Calculations on a (10-14) slab of rhombohedral aluminium trifluoride (outermost layer F, subsurface AlF, from the bulk band edges) with r²SCAN yield a conduction band minimum below the vacuum level of 3.9 eV.
With r²SCAN with HSE06 band edges, we obtain for Se vacancy in TlPt2Se3 [P-3m1] (remark: further charges may be stable) a ZPL (h⁺ capture at q = -1) of 0.71 eV, a Franck–Condon relaxation energy on hole trapping by the -1 charge state of 0.19 eV, an average phonon energy ⟨ħω⟩ for hole trapping at a defect of charge -1 of 13 meV, a lower limit on the Huang–Rhys factor for hole capture by a center of charge -1 of 14.4, a classical energy barrier for hole capture by multiphonon emission at charge -1 of 0.37 eV and an emission peak energy for radiative hole capture in charge state -1 of 0.53 eV.
Calculations on a Fe-for-Li substitution (FeLi) in orthorhombic Li5AlO4 (pentalithium aluminate) [Pbca] (Wyckoff position 8c at (0.17, 0.62, 0.61), growth conditions giving the defect its lowest formation energy) with r²SCAN with HSE06 band edges yield a formation energy E_f of the defect with charge +2 for a Fermi level at the top of the valence band of -3.92 eV, a formation energy E_f of the defect with charge +1 for a Fermi level at the top of the valence band of -2.01 eV, a formation energy E_f of the defect with charge 0 for a Fermi level at the top of the valence band of 2.52 eV, a formation energy E_f of the defect with charge -1 for a Fermi level at the top of the valence band of 8.53 eV and a formation energy E_f of the defect with charge -2 for a Fermi level at the top of the valence band of 16.00 eV.
Calculations on a (010) slab of monoclinic Sr2Sb2O2S3 [C2/m] (outermost layer Sr2Sb2O2S3, subsurface Sr2Sb2O2S3, from the bulk band edges) with HSE yield a conduction band minimum below the vacuum level of 2.5 eV.
With r²SCAN+rVV10 with HSE06 band edges, we obtain for I on Te's site in InGa2Te3 [C2/m] (site 4i at 0.47 0 0.68) a ZPL (h⁺ capture at q = -1) of 0.84 eV, a Franck–Condon relaxation energy on hole trapping by the -1 charge state of 0.29 eV, an average phonon energy ⟨ħω⟩ for hole trapping at a defect of charge -1 of 13 meV, a lower limit on the Huang–Rhys factor for hole capture by a center of charge -1 of 22.3, a classical energy barrier for hole capture by multiphonon emission at charge -1 of 0.26 eV and an emission peak energy for radiative hole capture in charge state -1 of 0.55 eV.
Calculations on the O vacancy (VO) in monoclinic SnPO3F (stannous monofluorophosphate) [P21/c] (crystallographic site 4e at (0.24, 0.58, 0.98), synthesis conditions most favoring the defect) with r²SCAN+rVV10 with HSE06 band edges (remark: further charges may be stable) yield a formation energy E_f of the defect with charge +2 for a Fermi level at the top of the valence band of -1.79 eV and a formation energy E_f of the defect with charge 0 for a Fermi level at the top of the valence band of 1.19 eV.
With r²SCAN, we obtain for a random solid solution of LaxBi1−xVO4 (x = 0.375) [I41/amd] a mean atomic volume of 15 Å3/atom.
With HSE, we obtain for Mg on Al's site next to a vacancy of Al in θ-Al2O3 [C2/m] (remark: Mg_Al–v_Al(-4) may not be converged; Mg_Al–v_Al can rearrange into a lower defect) a net spin magnetic moment ms at defect charge -4 of 0 μ_B.
Calculations on a (100) slab of monoclinic barium bismuth oxide (BaBi2O4) [C2/m] (outermost layer Bi, subsurface O, from the bulk band edges) with HSE yield a conduction band minimum below the vacuum level of 1.6 eV.
Calculations on a (100) slab of orthorhombic calcium copper oxide (CaCu2O3) [Pmmn] (outermost layer CaCu2O3, subsurface CaCu2O3, from the bulk band edges) with HSE yield an ionization energy of 5.0 eV.
With DD-RSH-CAM, we obtain for an In-for-Cd substitution (InCd) in monoclinic K3Cd2SbO6 [C2/m] (remark: further charges may be stable) an ε(1+/0) − Ev of 4.86 eV and an Ec − ε(1+/0) of 0.05 eV.
With r²SCAN, we obtain for a (011) slab of orthorhombic ZnGa2O4 (zinc gallium oxide) [Imma] (outermost layer a half-occupied layer of Zn2Ga, subsurface O) a direction-averaged surface stress (tensile positive) of -6.7 N/m.
With HSE, we obtain for the F–Se complex (FS–SeS) in 2H-moly disulfide [P63/mmc] (remark: F_S–Se_S(-1) has its parts in two layers; shallow levels aren't counted) a most negative stable charge state of -1 e.
Calculations on an interstitial H atom (H(i)) in barytocalcite barium calcium carbonate with r²SCAN with HSE06 band edges yield an ε(1+/1-) − Ev of 3.29 eV and an Ec − ε(1+/1-) of 3.43 eV.
Calculations on a (11-20) slab of rhombohedral Ba2LaSbO6 [R-3] (outermost layer a half-occupied layer of O, subsurface O) with r²SCAN yield an E − E_VBM of occupied surface states of 0.35 eV, a surface LUMO depth below the bulk conduction band minimum of 1.25 eV and a direction-averaged surface stress (tensile positive) of 0.4 N/m.
With r²SCAN, we obtain for the (111) surface of Ba2BiIrO6 [P-1] (ending in half a plane of Bi over Ba, from the bulk band edges) an ionization energy of 3.0 eV.
Calculations on the neutral Co vacancy (VCo) in orthorhombic FeCoAl12 intermetallic [Amm2] (Co-rich limit) with r²SCAN yield an E_form of 2.5 eV.
Calculations on a Se-for-P substitution (SeP) in monoclinic barium tin phosphide (Ba3Sn2P4) [P21/c] (4e (0.07, 0.68, 0.2)) with DD-RSH-CAM (remark: further charges may be stable) yield an ε(1+/1-) − Ev of 1.38 eV and an Ec − ε(1+/1-) of 0.05 eV.
Calculations on monoclinic MnGeTe4 [P2/m] with r²SCAN+rVV10 yield a net magnetisation M of the isolated layer of 2.67 μB per formula unit, a layer height h from lowest to highest nucleus of 3.26 angstrom, a centre-to-centre layer separation in the crystal of 6.29 angstrom and a shortest interlayer contact of 3.68 angstrom.
With r²SCAN, we obtain for a (100) slab of orthorhombic niobium chromium boride (Nb3CrB7) [Cmcm] (outermost layer Nb3CrB7, subsurface Nb3CrB7) a work function φ of 4.8 eV.
With PBE0, we obtain for the Ga–Ga complex (GaHf–GaHf) in monoclinic HfZrO4 (hafnium zirconate) [Pc] (ordered arrangement of the alloy atoms) a pairing energy for Ga(Hf)^1- + Ga(Hf)^1- → (Ga(Hf)–Ga(Hf))^2- (positive means attraction) of 0.00 eV.
With RPA+ on r²SCAN's orbitals, we obtain for diffusion of interstitial Ag in rhombohedral lanthanum aluminium oxide (q=+1) (remark: this method missed its lab check) an Em (3D) of 1.39 eV.
Calculations on a (010) slab of orthorhombic GeSb2Te4 (GST-124) [Pbam] (outermost layer Te, subsurface Sb) with r²SCAN+rVV10 yield a surface energy σ of 0.2 J m⁻².
With r²SCAN, we obtain for the (10-10) surface of Sn6SiO8 [P63mc] (ending in Sn over O, from the bulk band edges) a conduction band minimum below the vacuum level of 3.4 eV.
Calculations on the Ag vacancy (VAg) in rhombohedral silver copper oxide (AgCu3O2) [R-3m] (in the growth regime where the defect forms most readily) with r²SCAN with HSE06 band edges yield a defect formation energy at mid-gap of 0.50 eV.
With r²SCAN+rVV10, we obtain for a (01-11) slab of trigonal Nd2TeS2 [P-3m1] (outermost layer S, subsurface Nd, from the bulk band edges) (remark: 4f levels left out) a conduction band minimum below the vacuum level of 3.6 eV.
Calculations on a (10-11) slab of hexagonal Ba5Bi3 intermetallic [P63/mcm] (outermost layer Bi, subsurface a half-occupied layer of Ba and Ba) with r²SCAN+rVV10 yield a Δz of surface Bi (positive away from the slab center) of -0.82 angstrom.
With r²SCAN, we obtain for a random solid solution of YxMg1−xB2 (x = 0.25) [P6/mmm] an energy of mixing of 19.1 meV atom⁻¹, a mixing enthalpy interaction parameter of 0.305 eV per shared site, a density ρ of 3.34 g/cm3 and an excess volume over the linear Vegard interpolation between end members of 1.4 %.
Calculations on iridium dissolved at low concentration in rock salt zirconium(IV) carbide [Fm-3m] with r²SCAN (remark: it replaces Zr) yield a dissolution energy at saturation of 3.05 eV and a solute misfit volume of -6.6 Å³ per solute atom.
With r²SCAN+rVV10, we obtain for a (0001) slab of hexagonal potassium sodium aluminum antimonide (K6Na3AlSb4) [P63/mmc] (outermost layer a half-occupied layer of K, subsurface Sb, from the bulk band edges) an ionization energy of 2.8 eV.
Calculations on a C-for-Sb substitution (CSb) in tetragonal barium titanium antimonide (Ba4TiSb4) [P42/nmc] with r²SCAN+rVV10 with HSE06 band edges yield a number of unpaired electrons in the +1 charge state of 0.00, a number of unpaired electrons in the 0 charge state of 1 and a number of unpaired electrons in the -1 charge state of 0.00.
With r²SCAN with HSE06 band edges, we obtain for the Mg vacancy (VMg) in monoclinic magnesium cadmium oxide (Mg5CdO6) [C2/m] (Wyck. 4h, x/a = 0, y/b = 0.17, z/c = 0.5) (remark: further charges may be stable) a free-to-bound emission linewidth at 300 K (electron capture in charge state -1) of 0.65 eV.